Calculated properties

Calculations on a (0001) slab of Sr2PtSn6 (P-3m1) (6.0 Å slab) with HSE06 (remark: doubtful) yield a density of states within about 0.2 eV of the Fermi energy of 0.541 states/eV per atom.